Calculated properties

Ga₃SiCN₃ (Pm) / HSE06 / a 5.136 Å / b lattice parameter 3.148 Å / unit cell dimension c 5.458 Å
Zn₂HfMg (Fm3̄m) / r2SCAN / a 6.494 Å / ρ 8.089 g/cm3 / average distance from each atom to its closest neighbor 2.812 Å / separation of the closest pair of atoms 2.812 Å
HfSrO₃ (R3̄) / r2SCAN / a 5.634 Å / unit cell dimension c 16.08 Å
Cr₂TaZrO₈ (Cmmm) / r2SCAN / a 6.535 Å / b lattice parameter 6.543 Å / unit cell dimension c 6.162 Å